Simulation summary

[DD-r2SCAN] ferroelectric orthorhombic HfO2, O_i, spin magnetic moments of 0 and 1 μB in charge states 0 and -1, respectively (remark: a lower electronic state was found; one charge is never the lowest (negative U); such barriers missed their lab check, and real ones can be far lower): classical capture barrier from the configuration-coordinate curves (hole capture at charge -1) = 0.01 eV
[HSE06-D3(BJ)//r2SCAN+rVV10] OH-terminated amorphous SiO2 (4.1 OH nm⁻²), reaction O-H* + O-Ga(OH)2* → (O)2Ga(OH)* + H2O (condensation; following O-H* + GaMe3 → O-GaMe2* + CH4 and then O-GaMe2* + H2O → O-GaMe(OH)* + CH4 and then O-GaMe(OH)* + H2O → O-Ga(OH)2* + CH4; the grafted Ga is bonded to one O and one OH of the surface), in-plane supercell area of 1.45 nm² (remark: not checked against measurements; one patch of a glass that a learned potential made): activation barrier = 0.41 eV, reverse barrier (from the adsorbed products) = 0.76 eV, overall barrier (largest rise from any state to a later one, desorption included) = 1.06 eV